Computed values

Crystal & Symmetry & Case & Theory & Remark & Result \\
\hline
KRb3Cl4F4 & Amm2 & +5.4% shear strain between [001] and [100] & DFT-PBEsol & without LO-TO splitting & ω$_{max}$(Γ) 427 cm⁻¹ \\
Co2RuSn & Fm-3m & - & PET-OMat-S (machine-learned potential) & - & lowest zone-centre optic mode frequency (negative when imaginary) 145.2 cm⁻¹ \\
KSrRhH6 & F-43m & +1% biaxial strain in the (110) plane & DFT-PBEsol & - & calculated band gap 2.92 eV \\
Ta$_{3}$NbHf$_{2}$C$_{6}$ (tantalum niobium hafnium carbide) & P3m1 & keeping the Ta$_{3}$NbTi$_{2}$C$_{6}$ lattice & DFT (r2SCAN) & - & near-Fermi-level density of states (DOS, window half-width ≈ 0.4 eV) 0.264 states/eV per atom \\
SnSiGe$_{2}$ & Pmm2 & -2.4% [100] uniaxial strain & DFT (r2SCAN) & - & lattice parameter a 4.016 Å; length of lattice vector b 4.144 Å; unit-cell edge length c 5.910 Å; calculated density 4.931 g cm⁻³; mean NN distance 2.479 Å; shortest Si–neighbor distance in the first coordination shell 2.426 Å \\
BaAlGaB$_{2}$O$_{7}$ & R3 & - & DFT (r2SCAN) & doubtful: the cell and its end members may not have kept one structure & mixing energy relative to BaGa$_{2}$B$_{2}$O$_{7}$ and BaAl$_{2}$B$_{2}$O$_{7}$ in the R32 structure -2.175 meV/atom \\
InAl$_{4}$P$_{4}$As & R3m & - & MACE-MPA-0 (machine-learned potential) & - & volume 22.3 Å³ per atom \\
cubic CaZrF6 & Fm-3m & - & DFT (r2SCAN) & - & volume 19.4 Å³ per atom \\
Cs3RbNi2O4 & Amm2 & - & DFT-PBEsol & - & G$_{H}$ 10.28 GPa; VRH-averaged elastic modulus E 27.24 GPa; highest zone-center phonon frequency of the computed cell 838.1 cm⁻¹; maximum atom-resolved spin moment 1.201 μB; mixing energy relative to Cs$_{2}$NiO$_{2}$ and Rb$_{2}$NiO$_{2}$ in the I4/mmm structure 5.318 meV/atom; polycrystalline Poisson's ratio ν (Hill average) 0.325 \\
Mg$_{3}$CdAt$_{8}$ & I$\bar{4}$2m & - & DFT (LDA) & - & harmonic mean of the directional hole effective masses 1.118 m0; mixing energy relative to MgAt$_{2}$ and CdAt$_{2}$ in the P42/nmc structure -0.846 meV/atom \\
Hg$_{3}$Zn$_{5}$S$_{5}$Se$_{3}$ & P3m1 & +1.2% (0001) biaxial strain & DFT-PBEsol & without LO-TO splitting & ω$_{max}$(Γ) 320 cm⁻¹ \\
HfZrRh6 & P4/mmm & - & DFT (r2SCAN) & - & electrical resistivity at 300 K 11.4 μΩ cm \\
Ag$_{2}$AlAsS$_{4}$ & P1 & - & DFT-PBEsol & - & ε$_{s}$ 16.2 \\
Cd$_{3}$HgS$_{2}$Te$_{2}$ & P3m1 & +1% [0001] uniaxial strain & MACE-MPA-0 (machine-learned potential) & without LO-TO splitting & ω$_{max}$(Γ) 243 cm⁻¹ \\
Zr$_{2}$InC (zirconium indium carbide) & R3m & - & r²SCAN+SOC & - & volume 18.4 Å³ per atom \\
Se$_{4}$O$_{9}$ & R$\bar{3}$ & (0001) biaxial strain, ε$_{∥}$ = -3%, ε$_{⊥}$ = 0 & r²SCAN+D3(BJ) & - & calculated band gap 2.16 eV \\